First-principles data

Al4 In1 Sb5 (R3m)
functional: GGA-PBEsol
remark: doubtful
mean high-frequency relative permittivity: 12.81
Tr(κL)/3 at 300 K: 15.02 W m-1 K-1
basal-plane (⊥ c) lattice thermal conductivity at T = 300 K: 17.67 W m-1 K-1
phonon thermal conductivity along the c-axis at 300 K: 9.705 W m-1 K-1
κl,avg (300 K, no isotope scattering): 15.20 W m-1 K-1
polarization-averaged long-wavelength refractive index: 3.580

CaMgTl2Cl6 (R-3)
functional: r2SCAN meta-GGA
mean high-frequency relative permittivity: 3.323
polarization-averaged long-wavelength refractive index: 1.823
signed birefringence (nε − nω): -0.022

Ba1 Ca1 S2 (R-3m)
functional: r2SCAN+D4
mean high-frequency relative permittivity: 4.572
polarization-averaged long-wavelength refractive index: 2.138
signed birefringence (nε − nω): 0.017

As4 Ba1 Mg2 Sr3 (Cm)
functional: r2SCAN meta-GGA
mean high-frequency relative permittivity: 7.611
polarization-averaged long-wavelength refractive index: 2.759